compound, space group, system, theory, remark, result
AlP (aluminium phosphide), "F-43m, cubic", "Sn_P at the (111) intrinsic stacking fault, charge -1", r²SCAN (VASP), -, Bader charge of Sn (on the site nearest the fault plane) -2.0 e; shortest Sn-Al distance (on the site nearest the fault plane) 2.532 Å; displacement of Sn off its site (on the site nearest the fault plane) 0.01 Å; Bader charge of Sn (far from the fault) -2.0 e; shortest Sn-Al distance (far from the fault) 2.528 Å; displacement of Sn off its site (far from the fault) 0.00 Å
bare Al(111) slab, -, "Cl atom (bonded to Al of the surface) of the adsorbed product of the step MoO2Cl2 → MoO2Cl* + Cl*, coverage 0.91 per nm²", r²SCAN ΔSCF on r²SCAN+rVV10 geometries, not checked against measurements; not fully relaxed in its magnetic state; the product may have lower forms, "core-level Cl 2p3/2 binding-energy shift (relative to Cl bonded to Mo in gaseous MoO2Cl2, after adding the adsorbate-free surface's work function) -4.30 eV; initial-state part of the Cl 2p3/2 shift (relative to Cl bonded to Mo in gaseous MoO2Cl2, after adding the adsorbate-free surface's work function) -1.99 eV; final-state (screening) part of the Cl 2p3/2 shift (relative to Cl bonded to Mo in gaseous MoO2Cl2, after adding the adsorbate-free surface's work function) -2.31 eV"